Crystal; Space group; System; Functional; Remark; Result
bare CoSi2(111), ending in a Si-Co-Si trilayer; -; C atom (bonded to O and Mo, and to Co of the surface) of intact adsorbed Mo(CO)6, coverage 0.91 per nm²; r²SCAN+rVV10; at best metastable, as a reacted form is lower; "r(C-O) 1.28 Å; r(C-Mo) 2.22 Å; C–Co(surf) bond length 1.77 Å; vertical distance above the highest heavy atom of the adsorbate-free surface 1.4 Å"
amorphous mixed oxide of indium, gallium and zinc in the atomic proportions 2:1:2; -; "In atom (bonded to 5 O; 2.52 Å from the defect) at an O vacancy holding two H (charge +2; as one H on metal and a hydroxyl; the missing O was bonded to 3 In and 1 Ga; nearest metals Ga at 1.8 Å, In at 2.3 Å, In at 2.5 Å, In at 2.5 Å and Ga at 3.6 Å)"; LAK on r²SCAN geometries; "such values missed their lab check, which had only other elements; a learned potential made the glass"; indium-115 quadrupolar coupling C_Q -266 MHz
initially clean GaN(10-10) with 3.0 nm⁻² of N replaced, each by 3 Cl; -; reaction N(surface) + 3 HCl(g) → 3 Cl(surface) + NH3(g), 0.99 nm² surface cell; RPBE//r²SCAN+rVV10; "not checked against measurements; a rebuilt layer, which a real surface needn't reach"; "mean ΔE_rxn from zero up to this coverage -2.74 eV; mean energy of reaction for raising the coverage from 2.0 per nm² to this value -1.90 eV"
a-InGaZnO4 (6.9 OH/nm²); -; "reaction O-[C3H9Si]* + MoO2Cl2 → O-MoO2Cl* + [C3H9Si]Cl at a full inhibitor layer of (dimethylamino)trimethylsilane (bound by SiMe3(NMe2) + H* → SiC3H9* + C2H7N; 3.4 per nm²), 10 Pa gas pressure, 1.16 nm² cell"; transition-state theory on HSE06-D3(BJ)//r²SCAN+rVV10; "not checked against measurements; one patch of a glass that a learned potential made; the slab has a lower form; with estimated vibrations"; "Arrhenius parameter Ea for the rate constant from the adsorbed state at 400 °C 2.09 eV; log10(k/s⁻¹) from the adsorbed state at 400 °C -5.4; log10 of the backward rate constant (s⁻¹) at 400 °C 9.8; base-10 logarithm of the reactive sticking coefficient, 400 °C -19.8"
α-cristobalite SiO2(101) with 4.9 single silanols per nm²; -; "C atom (in C4H9Cl2HfO; bonded to 3 H and C; one of 3 alike) of the adsorbed product of the step O-HfCl3* + tBuOH → O-HfCl2(OtBu)* + HCl (earlier: HfCl4 binds at O-H and loses Cl as HCl), coverage 0.61 per nm²"; HSE06 ΔSCF on r²SCAN+rVV10 geometries; "its lab check passed, but had no case like this; the product may have lower forms"; C 1s XPS binding energy referred to the vacuum level of the surface before adsorption and calibrated to a single measured peak 290.11 eV
reaction IrCl(CO)3(g) + 1/2 [AlI3]2(g) → Ir(s) + AlClI2(g) + 3 CO(g) + 1/2 I2(g); -; -; optB88-vdW//rev-vdW-DF2; this method missed its lab check, putting depositions too far uphill; "reaction energy (electronic) 2.37 eV; reaction free energy ΔG(T = 200 °C, pi = 1 bar for each gas) 0.16 eV; reaction free energy ΔG(T = 300 °C, pi = 1 bar for each gas) -0.26 eV; reaction free energy ΔG(T = 400 °C, pi = 1 bar for each gas) -0.68 eV"
amorphous GaZnO_x (Ga/Zn = 1/1); -; "O atom (of a hydroxyl; neighbours Ga at 1.85 Å (which has 4 O), Ga at 1.88 Å (4 O); H at 1.028 Å; 1.03 Å from the defect) at interstitial H (charge +1; as a hydroxyl; nearest metals Ga at 2.4 Å, Ga at 2.5 Å, Ga at 2.5 Å, Zn at 2.6 Å and Zn at 2.7 Å)"; HSE06 ΔSCF on r²SCAN geometries; "a learned potential made the glass; without the cell's charged background, about 0.2 eV higher per unit of positive charge"; oxygen 1s core-level binding energy minus its mean value in the film without defects 2.05 eV
Ti(C6H6) adsorbed on Si-terminated C54-TiSi2(111); -; -; rev-vdW-DF2; -; "sum of net atomic Bader charges over the adsorbate 0.88 e; adsorbate-induced work function change, one adsorbate per 1.36 nm² -0.79 eV; largest harmonic frequency of the adsorbed species 3119 1/cm"
H_fcc/Ru(0001) at θ_H = 1; -; "Si atom (in C9H24NO3Si, which has no bond to the surface; bonded to 3 O and C) of reacted (3-aminopropyl)triethoxysilane (turned into C9H24NO3Si (with H from the slab, with no bond to the surface)), surface coverage 0.63 nm⁻²"; r²SCAN on r²SCAN+rVV10 geometries; other products may be lower; ground-state partial charge on Si from Bader analysis 3.09 e
amorphous GaZnO_x (Ga/Zn = 1/2); -; "Ga atom (neighbours O at 1.83, 1.83, 1.85 and 1.89 Å; nearest metal Zn at 2.84 Å; 3.99 Å from the defect) at an O vacancy (charge +1; the missing O was bonded to 4 Zn; nearest metals Zn at 1.8 Å, Zn at 2.4 Å, Zn at 2.5 Å, Zn at 2.5 Å and Ga at 3.2 Å)"; HSE06 on r²SCAN geometries; "a learned potential made the glass; this form is never the stable one in HSE06"; "s-orbital spin population in the atom's PAW sphere 0.002 electrons; p-electron spin moment of the atom within its PAW sphere 0.001 electrons; d-projected spin population within the atomic PAW sphere 0.000 electrons"
decomposition of surface-bound CH2CH to surface-bound CH2C and hydrogen adatom on Rh(211); -; -; harmonic transition-state theory on optB88-vdW//rev-vdW-DF2; the same calculation in rev-vdW-DF2 missed its lab check on barriers; "log10 kf(200 °C) in s⁻¹ 9.6; log10 kf(300 °C) in s⁻¹ 10.2; log10 kf(400 °C) in s⁻¹ 10.6; log10 of the reverse rate constant in s⁻¹ at 300 °C, per site at unit coverages 6.4"
Pd/o-Hf0.5Zr0.5O2/Pd stack in short circuit ((001)-oriented Pca2_1 film, (111)-oriented metal); -; 8 cation planes thick, ordered alloy, fcc Pd strained to fit the film, abrupt single-domain model, polarization counted from cubic fluorite, at the interface that the polarization points toward; r²SCAN+rVV10; "not checked against measurements; the electrode is strained by up to 5.4%"; "interfacial separation (outermost film cations to first electrode plane) 2.40 Å; electrode rumpling (first atomic layer) 0.06 Å; Bader charge per unit area of the electrode half nearer the interface -2.28 e/nm²; average Bader charge per O atom in the film's outermost O layer -1.22 e; signed distance from the film's outermost cation plane to its outermost oxygen atom (outward positive) 0.25 Å"
amorphous In-Ga-Zn oxide (In:Ga:Zn = 5:1:6); -; "In atom (bonded to 4 O; to 5 O without the defect; 2.28 Å from the defect) at an O vacancy (charge 0; the missing O was bonded to 2 In and 2 Zn; nearest metals In at 1.6 Å, Zn at 1.8 Å, Zn at 2.1 Å, In at 2.3 Å and Ga at 3.7 Å)"; LAK on r²SCAN geometries; "such values missed their lab check, which had only other elements; a learned potential made the glass"; indium-115 quadrupolar coupling C_Q 217 MHz
4H-SiC; -; nitrogen–carbon defect pair (N_i–C_i), 4H, q = -1, C site (4 × Si at 1.89 Å); r2SCAN; such values missed their lab check; "C 1s EB(defective) − EB(pristine) in the initial-state picture for an atom 1.0 Å from the defect centre 0.27 eV; C 1s EB(defective) − EB(pristine) in the initial-state picture for an atom 1.1 Å from the defect centre -0.99 eV; C 1s EB(defective) − EB(pristine) in the initial-state picture for an atom 2.5 Å from the defect centre -0.73 eV; C 1s EB(defective) − EB(pristine) in the initial-state picture for an atom 2.6 Å from the defect centre -0.74 eV; C 1s EB(defective) − EB(pristine) in the initial-state picture for an atom 2.7 Å from the defect centre -0.45 eV; C 1s EB(defective) − EB(pristine) in the initial-state picture for an atom 3.2 Å from the defect centre -0.85 eV"
the gas-phase dissociative ionization e⁻ + CrO2(NH2)2 → CrO(NH2)2⁺ + O + 2 e⁻; -; -; PBE0-D3(BJ)//ωB97X-D3(BJ); "not checked against measurements; the double hybrid and the other functionals disagree; a structure keeps a stray imaginary mode"; thermodynamic threshold (T = 0 K) 12.48 eV
the reaction Cu(dmap)2* → Cu(dmap)* + dmap* on Cu(111); -; dmap: 1-dimethylamino-2-propoxide; harmonic transition-state theory on rev-vdW-DF2; "this method missed its lab check on barriers; the saddle has no imaginary mode on a rigid slab"; "log10 kf(200 °C) in s⁻¹ 9.4; log10 kf(300 °C) in s⁻¹ 9.9; log10 kf(400 °C) in s⁻¹ 10.2; log10 of the reverse rate constant in s⁻¹ at 300 °C, per site at unit coverages 6.7; base-10 logarithm of the reactive sticking coefficient at 300 °C 0.0"
zinc-blende InP; F-43m, no. 216; oxygen interstitial defect, neutral point defects, number density 1·10²⁰ cm⁻³; r²SCAN + T-matrix and Boltzmann transport; "this method missed its lab check; rough, as an atom is too loosely held to be harmonic"; lattice thermal conductivity κL at 300 K with the defect modeled as a massless force-constant perturbation 25.9 W/(m·K)
removal of one oxygen atom from an isolated TiOCl2 molecule to leave TiCl2; -; -; r²SCAN-D4//ωB97X-D3(BJ); not checked against measurements; bond dissociation energy at 0 K 6.85 eV
decomposition of surface-bound CH2NH to surface-bound CHNH and hydrogen adatom on Mo(110); -; -; optB88-vdW//rev-vdW-DF2; not checked against measurements; ΔE_rxn (species adsorbed separately) -0.60 eV
aqueous conversion of [CeCl2(H2O)7]⁺ (capped square antiprismatic, doublet) to [CeCl2(H2O)5]⁺ (capped trigonal prismatic, doublet); -; H₂O(l) used to balance the equation; ωB97M-V/SMD//B3LYP-D4 with no outer waters; not checked against measurements; standard free energy change ΔG° at 25 °C 6.8 kJ mol⁻¹
an intermediate of the gas-phase ligand exchange InF3 + BH3 → InHF2 + BH2F; -; singlet, with both the old and the new bonds; ωB97X-D3(BJ); -; "S − S(separated reactants) at 298 K and 1 bar -130.7 J/(mol K); d(In–B) of the additional bond between the reactants 2.54 Å; order of the additional indium-boron bond between the two reacting species from Mayer analysis 0.21; Hirshfeld charge of the first reactant fragment 0.07 e"
gas-phase reaction Nb(SiMe3)Cl4 → NbCl4 + SiMe3; -; -; a collision-limit estimate on ωB97M-V//PBE0-D3(BJ); not checked against measurements; "common logarithm of an upper bound on the high-pressure-limit rate constant in s⁻¹ at 200 °C 1.9; common logarithm of an upper bound on the high-pressure-limit rate constant in s⁻¹ at 300 °C 4.8; common logarithm of an upper bound on the high-pressure-limit rate constant in s⁻¹ at 400 °C 6.9"
single F adatom on a freestanding 1T-SnSe2 monolayer; -; -; dielectric-dependent range-separated hybrid r²SCAN; "the defect holds the carrier little better than the perfect sheet does; the same atoms are lower as another defect; a charge is only barely stable; such values missed their lab check"; "(+2/+1) level relative to the valence band maximum 0.38 eV; (+2/+1) level's depth below the conduction band minimum 1.98 eV; vacuum-aligned ε(+2/+1) -6.67 eV"
tetragonal P42/nmc HfO2; -; polar-phase (011) in-plane lattice, ε∥ = +3%, this phase in its lowest-energy epitaxial orientation; r2SCAN; "the same calculation in r2SCAN+rVV10 missed its lab check; the tetragonal cell is distorted, and is tetragonal only on average"; energy referenced to the polar Pca21 film 52.8 meV per formula unit